Simulation summary

When rhombohedral PbBi$_{6}$Te$_{10}$ (R-3m) is calculated with r2SCAN+rVV10, the bulk modulus B$_{0}$ is 31 GPa.